Calculated properties

According to HSE06, a substitutional Pt dopant in elemental silicon (Si) (charge +1, spin 1/2, about C3v symmetry, nucleus: Si with 3 Si at 2.35 to 2.36 Å and 1 Pt at 2.37 Å, with the most spin) (remark: the isotropic part lacks core polarization) has an isotropic part of the ²⁹Si hyperfine tensor of -81.1 MHz and an anisotropic HF interaction constant b for ²⁹Si (defined by A∥ = a + 2b) of -28.9 MHz.